DFT results

| Compound | Symmetry | Theory | Birefringence | Refractive index |
|---|---|---|---|---|
| Zn2Si2O9B2 | P21, monoclinic | r²SCAN, of the electrons alone, at long wavelengths | 0.095 | 1.582 |